Au2HgSiS3Se (space group Cm, No. 8) / r2SCANh / computed smallest direct gap: 1.268 eV / median energy of the optical transitions: 5.510 eV
Pb4STe3 (space group R-3m) / TASK / computed smallest direct gap: 1.211 eV